| Formula | Space group | Theory | Remark | Formation energy referenced to the Pmmn phases of Sr₃AsSb and Sr₃PSb [meV per atom] |
|---|---|---|---|---|
| Sr₆AsPSb₂ | Pmm2, No. 25 | r2SCAN+D3(BJ) | doubtful: it includes the strain energy of another functional's geometry | 0.914 |